Relaxed structures from a DFT study of the reaction Ga-O-H* + SiMe3(NMe2) → Ga-O-SiMe3* + HNMe2 (next cycle's ligand exchange; following O-H* + GaMe3 → O-GaMe2* + CH4 and then O-GaMe2* + H2O → O-GaMe(OH)* + CH4 and then O-GaMe(OH)* + H2O → O-Ga(OH)2* + CH4; the grafted Ga is bonded to one O and one OH of the surface) on α-cristobalite SiO2(101) with 4.9 single silanols per nm²

They can include metastable forms, forms that only their symmetry keeps from distorting, and reference structures, such as a clean host or a free molecule. Many lattices were held, and may come from another functional. Learned potentials proposed many of the starting structures, and made any amorphous part.

A slab (3 C, 1 Ga, 25 H, 66 O and 33 Si atoms), relaxed in r2SCAN+rVV10 with the first 40 atoms held:
128
Lattice="12.8567 0 0 -2.0524 12.6918 0 0 0 27.5" pbc="T T F"
H 7.08 2.814 6
H 3.353 5.987 6
H -0.375 9.16 6
H 8.755 12.333 6
H 1.73 0.184 6.474
H 10.859 3.357 6.474
H 7.132 6.53 6.474
H 3.405 9.703 6.474
O 5.86 1.102 7.332
O 2.133 4.275 7.332
O 11.262 7.448 7.332
O 7.535 10.621 7.332
Si 6.589 2.542 7.355
Si 2.862 5.715 7.355
Si -0.866 8.888 7.355
Si 8.264 12.061 7.355
Si 2.254 0.294 7.843
O 9.266 0.518 7.774
Si 11.383 3.467 7.843
O 5.539 3.691 7.774
Si 7.656 6.64 7.843
O 1.812 6.864 7.774
Si 3.929 9.813 7.843
O 10.942 10.037 7.774
O 0 2.816 7.898
O 9.129 5.989 7.898
O 5.402 9.162 7.898
O 1.675 12.335 7.898
Si 5.232 0.017 8.345
O 2.383 1.84 8.29
Si 1.505 3.19 8.345
O 11.512 5.013 8.29
Si 10.634 6.363 8.345
O 7.785 8.186 8.29
Si 6.907 9.536 8.345
O 4.058 11.358 8.29
O 7.806 2.577 8.414
O 4.078 5.75 8.414
O 0.351 8.923 8.414
O 9.48 12.096 8.414
Si 1.646 8.065 8.846
Si 9.107 1.719 8.857
O 10.409 2.674 8.867
Si 5.378 4.896 8.859
O 6.683 5.847 8.866
O 2.956 9.014 8.87
Si 10.78 11.238 8.85
O -0.774 12.193 8.866
O 5.245 0.668 9.824
O 1.541 3.823 9.828
O 10.654 6.998 9.828
O 6.967 10.154 9.833
O 1.402 7.468 10.325
O 10.567 10.653 10.337
O 8.926 1.146 10.364
O 5.178 4.371 10.377
O 0.084 2.142 11.226
O 9.24 5.303 11.25
O 5.536 8.448 11.233
O 1.764 11.643 11.178
Si 4.567 0.381 11.26
Si 0.878 3.554 11.27
Si 10.005 6.734 11.278
Si 6.327 9.86 11.277
O -0.144 4.758 11.609
O 8.976 7.925 11.637
O 5.281 11.06 11.593
O 3.572 1.577 11.666
Si 1.916 7.665 11.842
Si 9.412 1.338 11.901
Si 5.647 4.541 11.921
Si 11.089 10.849 11.858
O 3.387 7.016 12.003
O -0.303 10.203 12.035
O 7.128 3.939 12.124
O 10.885 0.741 12.154
O 2.071 9.222 12.228
O -1.637 12.414 12.235
O 9.479 2.893 12.318
Si 1.234 10.611 12.331
O 5.765 0.369 12.367
Si 12.446 1.099 12.373
O 2.027 3.56 12.406
Si 8.674 4.293 12.392
O 5.737 6.09 12.399
O 11.176 6.75 12.393
Si 4.895 7.468 12.354
O 7.456 9.885 12.428
Si 5.042 12.222 12.672
O 8.364 0.503 12.834
Si 3.347 2.712 12.815
Si -0.369 5.881 12.755
O 0.904 6.881 12.833
Si 8.809 9.054 12.798
O 10.044 10.092 12.826
O 4.623 3.711 12.852
O 4.995 8.344 13.732
O 1.463 11.301 13.748
O -0.162 1.776 13.835
O 8.853 4.992 13.852
O 4.663 11.433 14.108
H 0.746 1.715 14.174
H 9.758 5.054 14.188
O -0.696 5.171 14.183
H 5.012 10.524 14.193
O 3.002 2.076 14.254
H -0.35 4.28 14.321
H 8.395 7.467 14.308
O 8.699 8.38 14.261
H 4.436 8.11 14.484
H 3.636 1.494 14.738
H 0.362 8.718 14.802
H 2.734 6.867 14.893
Ga 2.79 11.395 14.96
O 4.676 0.385 15.594
O 3.16 9.888 15.842
C 0.433 8.869 15.884
C 2.88 7.058 15.963
H -0.003 9.848 16.109
H 3.944 6.95 16.207
H 5.305 0.655 16.268
H -0.201 8.111 16.358
H 2.36 6.248 16.485
Si 2.189 8.719 16.488
C 2.252 8.858 18.345
H 3.281 8.792 18.709
H 1.843 9.815 18.68
H 1.673 8.064 18.826

A slab (3 C, 1 Ga, 25 H, 66 O and 33 Si atoms), relaxed in r2SCAN+rVV10 with the first 40 atoms held:
128
Lattice="12.8567 0 0 -2.0524 12.6918 0 0 0 27.5" pbc="T T F"
H 7.08 2.814 6
H 3.353 5.987 6
H -0.375 9.16 6
H 8.755 12.333 6
H 1.73 0.184 6.474
H 10.859 3.357 6.474
H 7.132 6.53 6.474
H 3.405 9.703 6.474
O 5.86 1.102 7.332
O 2.133 4.275 7.332
O 11.262 7.448 7.332
O 7.535 10.621 7.332
Si 6.589 2.542 7.355
Si 2.862 5.715 7.355
Si -0.866 8.888 7.355
Si 8.264 12.061 7.355
Si 2.254 0.294 7.843
O 9.266 0.518 7.774
Si 11.383 3.467 7.843
O 5.539 3.691 7.774
Si 7.656 6.64 7.843
O 1.812 6.864 7.774
Si 3.929 9.813 7.843
O 10.942 10.037 7.774
O 0 2.816 7.898
O 9.129 5.989 7.898
O 5.402 9.162 7.898
O 1.675 12.335 7.898
Si 5.232 0.017 8.345
O 2.383 1.84 8.29
Si 1.505 3.19 8.345
O 11.512 5.013 8.29
Si 10.634 6.363 8.345
O 7.785 8.186 8.29
Si 6.907 9.536 8.345
O 4.058 11.358 8.29
O 7.806 2.577 8.414
O 4.078 5.75 8.414
O 0.351 8.923 8.414
O 9.48 12.096 8.414
Si 1.646 8.063 8.848
Si 10.78 11.238 8.849
Si 9.108 1.721 8.851
O 10.409 2.676 8.867
Si 5.377 4.895 8.859
O 6.683 5.847 8.865
O 2.954 9.015 8.868
O -0.774 12.194 8.866
O 5.256 0.67 9.823
O 1.549 3.823 9.828
O 10.648 7.005 9.826
O 6.937 10.143 9.842
O 1.404 7.46 10.325
O 10.575 10.657 10.339
O 8.937 1.14 10.354
O 5.179 4.354 10.369
O 0.097 2.146 11.226
O 1.78 11.637 11.171
Si 4.57 0.38 11.252
Si 0.889 3.559 11.272
O 9.22 5.332 11.251
Si 10.001 6.752 11.28
O 5.508 8.46 11.29
Si 6.31 9.862 11.298
O 3.563 1.569 11.648
O -0.132 4.763 11.61
O 8.985 7.954 11.643
O 5.283 11.081 11.632
Si 1.924 7.65 11.843
Si 9.441 1.361 11.879
Si 5.662 4.528 11.909
Si -1.75 10.854 11.857
O 3.388 6.997 12.01
O -0.286 10.204 12.032
O 10.903 0.742 12.143
O 7.14 3.91 12.102
O 2.094 9.213 12.21
O -1.614 12.419 12.232
O 9.523 2.919 12.271
Si 1.255 10.597 12.319
O 5.756 0.387 12.374
Si 12.462 1.1 12.37
O 2.036 3.555 12.412
Si 8.678 4.296 12.38
O 5.76 6.077 12.369
O 11.175 6.753 12.389
Si 4.89 7.442 12.404
O 7.459 9.907 12.432
Si 5.06 12.281 12.67
O 8.381 0.556 12.822
Si 3.359 2.704 12.799
O 4.638 3.693 12.842
Si -0.37 5.886 12.755
O 0.899 6.891 12.839
Si 8.816 9.083 12.801
O 10.061 10.109 12.833
O 1.498 11.281 13.74
O -0.154 1.772 13.836
O 8.834 4.959 13.854
O 5.027 8.154 13.85
H 0.754 1.721 14.173
O 3.023 2.044 14.237
H 9.735 5.078 14.185
O -0.702 5.169 14.178
O 4.7 11.586 14.158
H -0.374 4.271 14.306
O 8.717 8.433 14.276
H 8.185 7.638 14.382
H 4.294 8.532 14.373
H 5.232 10.821 14.433
H 3.626 1.418 14.686
Ga 2.835 11.351 14.94
O 3.41 9.729 15.534
O 4.634 0.203 15.814
H 2.81 9.293 16.145
H 1.921 0.985 17.035
H 2.893 2.457 17.102
Si 4.307 0.444 17.419
C 2.758 1.468 17.549
H 5.953 2.266 17.696
H 1.172 10.916 17.757
H 6.652 0.717 18.176
C 5.743 1.324 18.21
H 2.898 10.853 18.182
C 1.993 11.469 18.23
H 2.47 1.609 18.595
H 5.535 1.556 19.259
H 1.734 11.58 19.288
